Computed values

As2SO6 (space group P21212), F on O's site, site 4c at 0.09 0.24 0.87; r2SCAN+rVV10 with HSE06 band edges (remark: further charges may be stable); ZPL position for hole capture by a center of charge -1: 3.03 eV; lattice reorganization energy λ (h⁺ capture, initial q = -1): 2.05 eV; average phonon energy for hole capture in charge state -1: 38 meV; crossing-point barrier for nonradiative multiphonon hole capture by the center in charge state -1: 0.12 eV; free-to-bound emission peak (radiative hole capture, initial q = -1): 0.98 eV; emission bandwidth at 300 K for hole capture by a center of charge -1: 0.83 eV